Computed values

Crystal, Space group, Case, Method, Energy of formation [eV]
tetragonal FeYC, "P4_2/mmc, no. 131", "neutral Y vacancy (V(Y)), pure-element reservoirs, 24-atom supercell", DFT-PBEsol, 6.0